1. Al2 Ca1 Na2 O12 P2 Si1 (space group Cc, monoclinic), Na self-interstitial (Naᵢ): r2SCAN binding energy for single-Na insertion -1.24 eV, ΔV_rel(Na_i) 12.3 Å³, voltage for inserting one sodium atom -1.24 V, change in total cell magnetisation on addition of one sodium atom 1 Bohr magnetons